DFT results

formula & space group & system & method & remark & result \\
\hline
Cu1 La3 Se7 Ti1 & P6_3, no. 173 & - & DFT-r2SCAN & - & mean atomic volume 26.0 Å^3/atom \\
BeCd3Se2Te2 & Pmm2 & - & DFT-PBEsol & - & mean atomic volume 27.9 Å^3/atom \\
Cr1 Pt4 Zn1 & P4/mmm, no. 123 & - & DFT-r2SCAN & not the ground state & density of states within about 0.2 eV of the Fermi energy 0.523 states/eV per atom; spin polarization near the Fermi level 31.96 %; maximum site-projected spin moment 2.495 Bohr magnetons \\
Nb4WCr3N4 & Amm2 & - & MACE-MPA-0 (machine-learned potential) & without LO-TO splitting & ω_max(Γ) 570 cm⁻¹ \\
B4 Co3 Fe1 & Pm, no. 6 & -2.25% [010] uniaxial strain & PBEsol+SOC & - & total magnetic moment per atom 0.11 μB per atom \\
MgHgS2 & P3m1 & - & DFT-PBEsol & doubtful & ε(0) 11.8 \\
Al6 Cu2 Ni1 Pt1 & P3m1, no. 156 & - & PET-OMat-S (machine-learned potential) & - & lowest ω_opt(Γ) (< 0 if imaginary) 76.32 cm⁻¹ \\
S1 Se7 Sn3 Zr1 & P3m1, no. 156 & - & HSE06+D3 & - & mean atomic volume 26.0 Å^3/atom \\